DFT results

Formula & System & Theory & Remark & Stable charge across the gap of amorphous In3GaZn2O8 [e] \\
\hline
W on In's site near the interface of amorphous HfO2 on amorphous In3GaZn2O8 & 0.7 Å into the amorphous In3GaZn2O8 from interface 2, at a site bonded to 6 O & HSE06 & one site in one model; shallow levels aren't counted; includes a wider rearrangement of the stack & 3 \\